According to ωB97X-D3(BJ), gaseous SiH3⁻ (singlet, anion of: silyl radical) has a mode 1 harmonic frequency (6 modes sorted low to high) of 877 cm⁻¹, a mode 2 harmonic frequency (6 modes sorted low to high) of 970 cm⁻¹, a mode 3 harmonic frequency (6 modes sorted low to high) of 971 cm⁻¹, a mode 4 harmonic frequency (6 modes sorted low to high) of 1924 cm⁻¹, a mode 5 harmonic frequency (6 modes sorted low to high) of 1924 cm⁻¹ and a mode 6 harmonic frequency (6 modes sorted low to high) of 1946 cm⁻¹.